Simulation summary

Within DFT (r2SCAN), a hafnium dopant on an aluminum site next to an aluminum vacancy (HfAl–VAl) in w-aluminum nitride (net charge -2 e) is found to have a Bader charge of one N atom 1.6 Å from the defect center of -2.03 e, a Bader charge of one N atom 1.8 Å from the defect center of -2.30 e, a N Bader charge averaged over 2 atoms located 2.7 Å from the center of the defect of -2.22 e, an Al Bader charge averaged over 2 atoms located 2.7 Å from the center of the defect of 2.40 e, a N Bader charge averaged over 2 atoms located 3.0 Å from the center of the defect of -2.32 e and an Al Bader charge averaged over 3 atoms located 3.4 Å from the center of the defect of 2.40 e.